Ni2Al3 (P-3m1, no. 164), D513 structure, in shear on (0001) along [-12-10], other stresses relaxed by r²SCAN (remark: the indices depend on the axes' setting, which may be turned 180° about c from the usual one) => stiffness of the softest long-wavelength acoustic mode at a shear strain of 17.5% 34.2 GPa
Sn diffusing along the Rh(111)/TiN(111) CSL interface (Ti termination), matched at 16:13 surface cells, rotated by 13.9°, TiN strained by -0.4% and -0.4% by GGA-PBEsol (remark: the same calculation in r2SCAN missed its lab check; an idealized interface; metastable, as the host can rebuild around the defect) => segregation energy from the energetically most favorable site in bulk rhodium (negative if exothermic) -0.22 eV
Si(111), with one Cl on each top Si atom, then modified (Cl replaced by F: 0.9 per nm²), recoil ejection of SiF from the surface, kick along the outward normal to the group SiF as a whole, which has 3 Si-Si bonds to the surface and whose Si lies 2.07 Å below the highest atom, 1.15 nm² cell at 0 K, one trajectory after a recoil of 7.732 eV by r2SCAN molecular dynamics => sum of the sphere-projected local magnetic moments on the SiF at 9.38 fs 0.00 μB, sum of the sphere-projected local magnetic moments on the SiF at 19.89 fs 0.00 μB, sum of the sphere-projected local magnetic moments on the SiF at 33.26 fs 0.00 μB, sum of the sphere-projected local magnetic moments on the SiF at 49.62 fs 0.08 μB, sum of the sphere-projected local magnetic moments on the SiF at 67.88 fs 0.08 μB, sum of the sphere-projected local magnetic moments on the SiF at 90.71 fs 0.11 μB
amorphous gallium zinc oxide with an atomic Ga:Zn ratio of 1:2, O atom (bonded to 1 Ga and 3 Zn; 3.36 Å from the defect) at an O vacancy with one H 4.0 Å away (charge -1; as H on metal; the missing O was bonded to 1 Ga and 2 Zn; the metals nearest to the vacant site are Zn at 1.4 Å, Zn at 1.7 Å, Ga at 2.1 Å, Ga at 3.1 Å and Zn at 3.2 Å) by HSE06 on r2SCAN geometries (remark: such values missed their lab check; a learned potential made the glass; metals trap two of the electrons, and in HSE06 such forms are almost never as stable as charge +1) => electric quadrupole coupling constant C_Q of the O-17 nucleus -1.52 MHz
polar orthorhombic Hf0.5Zr0.5O2(001) thin film (space group Pca2_1) with silicon-terminated CoSi2(001) top and bottom electrodes shorted together, 8 cation planes thick, ordered alloy, fluorite-type CoSi2 strained to fit the film, abrupt single-domain model, polarization counted from cubic fluorite, with 1/2 O removed and 1/2 F added for each outermost cation at its top interface, polarized away from the top interface by LDA on r2SCAN+rVV10 geometries (remark: not checked against measurements; the electrode is strained by up to 5.1%) => top-interface CBO shift from the stoichiometric-interface value -0.32 eV
Al–Gd co-doped polar o-phase Hf0.5Zr0.5O2 (Pca2_1) with Al on 3.12% and Gd on 3.12% of cation sites, compensated by vacancies on 1.56% of O sites, stress-free, one quasi-random Hf15Zr15AlGdO63 cell, uniform polarization reversal through the tetragonal structure by r2SCAN+rVV10 (remark: not checked against measurements) => ΔEsw (switching barrier) 39.5 meV per formula unit, energy of the switched state relative to the initial state, with the dopant sites unchanged 10.7 meV per formula unit, ferroelectric polarization Ps along c, half of the total reversal 2P_s 47.3 μC/cm²
amorphous oxide with a metal composition of In:Ga:Zn = 3:1:1, In atom (bonded to 4 O; 3.89 Å from the defect) at interstitial H (charge -1; as a hydroxyl; nearest metals Zn at 2.4 Å, In at 2.6 Å, Ga at 2.6 Å, In at 2.7 Å and In at 2.9 Å) by HSE06 on r2SCAN geometries (remark: such values missed their lab check, which had only other elements; a learned potential made the glass; metals trap two of the electrons, and in HSE06 such forms are almost never as stable as charge +1; includes a lasting rearrangement of the glass) => QCC C_Q for In-115 232 MHz
gas-phase addition pathway from RuOF4 + SiH2Cl2 to Ru(SiH2ClO)ClF4 by PW6B95-D3(BJ) on a saddle from the learned potential OrbMol-v2 (remark: not checked against measurements; DFT didn't confirm this saddle) => transition-state electronic energy relative to the separated reactants, triplet path 123.8 kJ mol⁻¹
amorphous In-Ga oxide (In:Ga = 1:5), Ga atom (bonded to 5 O; 3.05 Å from the defect) at an O vacancy (charge +2; the missing O was bonded to 4 Ga; nearest metals Ga at 2.2 Å, Ga at 2.3 Å, Ga at 3.1 Å, Ga at 3.1 Å and Ga at 3.1 Å) by r²SCAN (remark: such values missed their lab check; a learned potential made the glass; includes a lasting rearrangement of the glass; the sign means little, as η is near 1) => ⁷¹Ga C_Q 21.7 MHz, electric field gradient asymmetry parameter 0.91
Pd2Si (P-62m, no. 189), Fe2P-type structure, in tension along [0001], other stresses relaxed by r²SCAN (remark: past the first instability in r2SCAN) => transverse strain along [2-1-10] at 42.5% tensile strain -8.2 %, transverse strain along [2-1-10] at 45% tensile strain -8.4 %, transverse strain along [2-1-10] at 47.5% tensile strain -8.5 %, transverse strain along [2-1-10] at 50% tensile strain -8.7 %
SiO2 on polar-face Al0.25Ga0.75N, Ga atom (bonded to 3 N at 1.90 to 1.96 Å and 1 F at 1.99 Å; bonded to the added F; 0.9 Å into the Al0.25Ga0.75N from the interface at the metal face (0001) of Al0.25Ga0.75N) at a Ga dangling bond (backed by three N) with added F (charge 0; 0.2 Å into the Al0.25Ga0.75N from the interface at the metal face (0001) of Al0.25Ga0.75N) in a stack by r2SCAN ΔSCF on HSE06 geometries (remark: atoms' shifts narrowly missed their lab check; one small model of the interface) => Ga 2p core-level shift relative to the same atom in the defect-free structure 1.04 eV
amorphous oxide with a metal composition of In:Ga:Zn = 3:2:1, Ga atom (bonded to 4 O; 2.92 Å from the defect) at interstitial H (charge -1; as H on metal; nearest metals Ga at 1.6 Å, Zn at 1.8 Å, Ga at 2.9 Å, Ga at 3.2 Å and In at 3.4 Å) by LAK on r2SCAN geometries (remark: such values missed their lab check; a learned potential made the glass; usually not the lowest form at this charge) => ⁷¹Ga C_Q 12.3 MHz
XeF2 adsorbate on a fluorinated anatase TiO2(101) slab with 5.2 nm⁻² terminal F and 5.2 nm⁻² bridging F, coverage 0.86 per nm², intact by ωB97M-V//r2SCAN+rVV10 (remark: not checked against measurements) => adsorption energy E_ads (negative = exothermic) -0.36 eV
amorphous In-Zn oxide (In:Zn = 5:1), In atom (bonded to 6 O; 3.39 Å from the defect) at interstitial H (charge -1; as H on metal; nearest metals Zn at 1.7 Å, In at 1.9 Å, In at 2.3 Å, In at 3.1 Å and In at 3.4 Å) by r²SCAN (remark: such values missed their lab check, which had only other elements; a learned potential made the glass; usually not the lowest form at this charge) => QCC C_Q for In-115 -268 MHz, electric field gradient asymmetry parameter 0.42
Fe-on-Ga substitutional defect near the amorphous SiO2/amorphous InGaZnO4 heterointerface, 2.6 Å into the amorphous InGaZnO4 from interface 1 by TASK (remark: one site in one model; one charge is only metastable; the glass itself may hold the carrier) => trap energy ET − EV for the +2/+1 transition, with respect to the a-InGaZnO4 valence band -0.40 eV, trap energy ET − EV for the +1/0 transition, with respect to the a-InGaZnO4 valence band -0.02 eV
initially adsorbate-free hexagonal La2O3(0001) bearing 0.8 adsorbed HBr per nm², reaction HBr(g) → HBr(surface, split or whole), 1.20 nm² cell by r2SCAN+rVV10 (remark: not checked against measurements) => integral reaction energy at this coverage, averaged from zero coverage -2.10 eV
monoclinic ZrO2 (P21/c, no. 14), vanadium replacing Zr, net spin 1 μB at charge 0 and 2 μB at charge -1 by DD-r2SCAN => (0/-1) charge transition level above the VBM 2.66 eV, (0/-1) charge transition level below the CBM 3.35 eV
CH3CH2I* → C2H5* + I* step on the (0001) facet of Ru precovered with 0.6 p-cymene per nm², 1.59 nm² cell, cymene: p-cymene by harmonic transition-state theory on rev-vdW-DF2 (remark: this method missed its lab check on clean surfaces' barriers; any barrier to entering the layer is left out) => log10 of the reactive sticking probability at 300 °C, assuming no blocking by the layer 0.0
V_O near the a-La2O3/a-SiO2 interface, 4.0 Å into the amorphous La2O3 from interface 2, at a site bonded to 4 La by HSE06 (remark: one site in one model; a metastable level; the glass itself may hold the carrier; the defect moves or rebonds away from this site; not converged with the cell's size; a lower structure may be missing; this method missed its lab check) => trap energy ET − EV for the +2/+1 transition, with respect to the a-La2O3 valence band 4.71 eV, (+2/+1) charge transition level below the CBM of amorphous La2O3 0.01 eV, trap energy ET − EV for the +2/+1 transition, with respect to the a-SiO2 valence band 6.80 eV, (+2/+1) charge transition level below the CBM of amorphous SiO2 0.67 eV
amorphous In-Ga-Zn oxide (In:Ga:Zn = 1:2:1), O atom (bonded to 1 In and 2 Ga; 3.63 Å from the defect) at an O vacancy holding one H (charge -1; as H on metal; the missing O was bonded to 1 In, 1 Ga and 1 Zn; nearest metals Zn at 1.7 Å, Ga at 1.9 Å, In at 2.6 Å, Ga at 3.0 Å and Ga at 3.4 Å) by r²SCAN (remark: not checked against measurements; a learned potential made the glass; it may ionize in a larger cell; metals trap two of the electrons, and in HSE06 such forms are almost never as stable as charge +1; without the cell's charged background, about 0.2 eV higher per unit of positive charge; with the core hole its sign may differ) => initial-state ΔBE(O 1s) vs. the O mean in the defect-free film -0.16 eV, ΔEB(O 1s, initial state) with respect to the same site in the defect-free cell 0.01 eV
the gas-phase oxygen transfer Ir(acac)(cod) + N2O → IrO(acac)(cod) + N2, acac: acetylacetonate, cod: 1,5-cyclooctadiene by ωB97X-D3(BJ) => ΔS_rxn at 298 K and 1 bar 31.8 J/(mol K), ZPE contribution to the enthalpy of reaction -9.2 kJ mol⁻¹
initially bare Ge(100), with buckled dimers (p(2×2)), after adsorbing 1.6 I per nm², reaction HI(g) → I(surface) + 1/2 H2(g), 1.28 nm² cell by r2SCAN+rVV10 (remark: this method missed its lab check on metals) => integral reaction energy at this coverage, averaged from zero coverage -1.64 eV
vitreous In2O3, reaction In-O + NH3 → In-NH2 + H-O of one molecule with one In-O bond, at one 2.24 Å bond picked as typical, with the attacked In bonded to 6 O, and the leaving O to 4 In at angles of 99°, 100° and 103° to the bond, at the transition state by r2SCAN+rVV10 (remark: a learned potential made the glass; other bonds change too; the attacked bond doesn't fully break) => Bader charge on the attacked In atom 1.88 e, QTAIM charge of the leaving O atom -1.30 e, q_Bader(N of the molecule) -1.35 e, QTAIM charge of the transferred H atom 0.57 e
TiSi2 (Cmcm, no. 63), He trapped at a vacancy of Ti, He next to 10 Si by r²SCAN (remark: rough, from a coarse k-mesh) => relaxation volume ΔV_rel -1.2 Å3